- SiO2 glass of ordinary density modelled by the bond-switching method, one HF molecule: rev-vdW-DF2 on r2SCAN+rVV10 geometries (remark: not checked against measurements; the glass is a bond-switching model) median Ea for permeation (highest transition state on the easiest route through the glass vs. the free gas, n = 5 cells) 0.05 eV, 5-cell median of the bottleneck energy on the easiest diffusion path through the glass, relative to the most stable site 0.49 eV